{"formula": "Pd4Au2Cu5", "sg": "C2/m", "case": "(100) surface, 12.8 Å film", "xc": "r2SCAN meta-GGA", "mean NN distance [Å]": 2.588, "slab thickness between the outermost nuclei [Å]": 11.81, "min. internuclear distance [Å]": 2.444}
{"formula": "neptunium dihydride (NpH2)", "sg": "No. 225", "case": "(111) surface plane, 8.9 Å film", "xc": "rVV10", "remark": "not the ground state", "density of electronic states g(E) within roughly 0.2 eV on either side of the Fermi level [states/eV per atom]": 0.892, "DOS spin polarization near EF [%]": 72.83, "maximum site-projected spin moment [μB]": 3.024}
{"formula": "LaMn2BSi2", "sg": "No. 123", "case": "neutral antisite Si on the Mn sublattice (Si(Mn)), 24-atom cell", "xc": "DFT (PBEsol)", "density of electronic states g(E) within roughly 0.4 eV on either side of the Fermi level [states/eV per atom]": 0.586, "DOS spin polarization near EF [%]": -9.92, "net spin magnetisation per cell [μB]": 2.141, "maximum site-projected spin moment [μB]": 0.820}
{"formula": "CrMn2Si", "sg": "No. 123", "case": "(110) surface plane, 7.9 Å film", "xc": "DFT (PBEsol)", "remark": "doubtful", "work function [eV]": 4.85}